Simulation summary

1. Ta4Ga2N in No. 55, neutral Ga monovacancy (VGa), 28-atom cell, μ_i = μ_i(pure element): r²SCAN formation energy E_f 3.31 eV
2. rock-salt indium arsenide in No. 225, As-site Te (TeAs), 1 in every 16 substituted: PBEsol (remark: doubtful) near-Fermi-level density of states (DOS, window half-width ≈ 0.4 eV) 0.545 states/eV per atom
3. In4Ga2TeSe5 in No. 156, Ga-site Ge (GeGa) (next to 1 In and 3 Se), 1 in every 6 substituted: r²SCAN (remark: doubtful: the moment doesn't fit the electron count, so bands are partly filled on this k-mesh) calculated widest band gap in the vicinity of the Fermi level 0.436 eV, calculated HOMO-LUMO gap 0.000 eV
4. (11-20) Cd2ZnSSe2 surface in No. 156, 4.1 Å thick film: PBEsol valence band maximum below the vacuum level 5.85 eV